DFT results

the reaction Zr(N(CH3)2)2* → Zr(CH3NCH2)(N(CH3)2)* + H* on Al-terminated D023-ZrAl3(110)
functional: rev-vdW-DF2
remark: the barrier may be too low, as DFT didn't follow the whole path
transition-state C–H bond length for the bond being broken: 1.63 angstrom
TS imaginary mode frequency with a frozen slab (absolute value): 950 cm^-1
q_ads(TS), net Bader charge: -0.75 e
ΔZPE‡ (forward): -0.15 eV

substitutional Ti on the W site in amorphous Ru46W28N26, averaged over sites
functional: PBEsol on r2SCAN geometries
remark: not checked against measurements; a learned potential made the glass; only 2 sites gave a value
substitution energy with bulk Ti and bulk W as reference states: -1.86 eV

Al–N bond cleavage in Al(OH)F(H2O)-NHAl(OH)2(H2O) (a cluster model of AlN) by HF2⁻ in aqueous solution, pathway with the entering group first bound to the metal, at 1 M etchant with 3 more explicit waters
functional: PBE0-D3(BJ)/SMD//B3LYP-D4
remark: this method missed its lab check; rough, as its top isn't a saddle; the metal has fewer neighbors than in many solids, so may react far more easily than its film; the metal may hold too few waters; ωB97M-V's barriers on metals are below measured ones; forms with a further bridge, which can be much lower, were left out
Gibbs free energy barrier at 25 °C (largest rise from the reactants or any preceding minimum): 37.6 kJ mol⁻¹
log10 of the per-bond transition state theory rate in s⁻¹ at 25 °C in 1 M etchant: 6.2

Pca2₁ Hf0.75Zr0.25O2 with 3.12% Si on the cation sites, 0 GPa, one Hf23Zr8SiO64 quasirandom supercell, spatially uniform +P to −P switching, cross-plane oxygen motion through Pbcm
functional: r2SCAN+rVV10
remark: this method missed its lab check; real films switch at far lower fields
intrinsic switching field from the maximum slope of the energy path, forward: 18.8 MV/cm
intrinsic coercive field from max. dE/dP along the path, backward switching: 19.5 MV/cm

surface step Rh(acac)3* + O* → Rh(acac)2* + CH3C(O)2CHC(CH3)O* on the rhodium (211) surface, acac: acetylacetonate
functional: harmonic transition-state theory on RPBE//rev-vdW-DF2
remark: only an estimate, as no saddle converged
log10 of the forward rate coefficient in s⁻¹ per surface site at 200 °C, for unit coverages of the reactants: -25.9
log10 of the forward rate coefficient in s⁻¹ per surface site at 300 °C, for unit coverages of the reactants: -19.0
log10 of the forward rate coefficient in s⁻¹ per surface site at 400 °C, for unit coverages of the reactants: -14.2
log10 kb (s⁻¹ per site, unit coverages) at 300 °C: -16.4

AlN(10-10), with one NH2 on each top Al and one H on each top N, band of the symmetric N-H stretch of weakly hydrogen-bonded NH2 bonded to Al (6 modes per cell) at the reacting site before the step N-H* + HfCl4 → N-HfCl3* + HCl, 0.9 nm² cell
functional: r2SCAN+rVV10
remark: not checked against measurements
per-cell infrared absorption intensity for light polarized normal to the surface: 1.6 km/mol

gallium(III) nitride (GaN), beryllium substituting for gallium paired with boron substituting for gallium (Be_Ga–B_Ga), charge 0, Cs symmetry, local vibrational mode: the highest of 11, shared by the defect's Be and B
functional: HSE06 at r2SCAN's lattice
mode frequency (harmonic): 821 cm^-1

near-interface Si dangling bond backed by three Si, HfSiO4 on Si(001), 0.5 Å into the Si from interface 2, the lower (001) face of Si against HfSiO4, total charge 0, reaction: Si• + H2O → Si-OH + H
functional: RPBE
remark: one path at one site in one model; the released atom ends up bonded, not free; an end point may not be fully relaxed; more than one step, with one saddle converged; the path dips below its end; not checked against measurements
energy of the transition state relative to the final state: 1.04 eV

germanium (Ge), interstitial vanadium atom, experimental lattice constant, charge state +1, spin S = 2, near-Td point symmetry
functional: DD-PBE0 on HSE06 geometries
remark: a mean over unlike nuclei or directions
summed spin population Σρ(Ge): 1.14 electrons
summed spin population Σρ(V): 2.86 electrons

CHCHCCHCH* → CHCHCCHC* + H*, Al/Cu-terminated η2-CuAl(001), axes b < c < a
functional: harmonic transition-state theory on RPBE//rev-vdW-DF2
log10(k1/s⁻¹), forward step, T = 200 °C: -7.0
log10(k1/s⁻¹), forward step, T = 300 °C: -3.4
log10(k1/s⁻¹), forward step, T = 400 °C: -0.9
log10 kb (s⁻¹ per site, unit coverages) at 300 °C: 5.7

reaction Al(CH3CH(CH2)CH3)3* + CuCl* → Al(CH3CH(CH2)CH3)3Cl* + Cu* on Al/Cu-terminated θ-CuAl2(101)
functional: harmonic transition-state theory on rev-vdW-DF2
remark: this method missed its lab check on barriers; only an estimate, as no saddle converged
log10 of the forward rate coefficient in s⁻¹ per surface site at 200 °C, for unit coverages of the reactants: 6.3
log10 of the forward rate coefficient in s⁻¹ per surface site at 300 °C, for unit coverages of the reactants: 7.3
log10 of the forward rate coefficient in s⁻¹ per surface site at 400 °C, for unit coverages of the reactants: 8.0
log10 kb (s⁻¹ per site, unit coverages) at 300 °C: 8.4

amorphous Ga-Zn oxide (Ga:Zn = 1:2), O atom (bonded to 2 Ga and 2 Zn; to 1 Ga and 3 Zn without the defect; 3.64 Å from the defect) at an O vacancy (charge 0; the missing O was bonded to 1 Ga and 3 Zn; nearest metals Zn at 1.4 Å, Zn at 1.8 Å, Zn at 1.8 Å, Ga at 3.2 Å and Zn at 3.2 Å)
functional: r2SCAN meta-GGA
remark: not checked against measurements; a learned potential made the glass; includes a lasting rearrangement of the glass; with the core hole its sign may differ
initial-state contribution to the O 1s binding energy shift from the average over O atoms in the defect-free film: -0.05 eV
O 1s binding energy shift in the initial-state approximation, relative to the same atom without the defect: -0.09 eV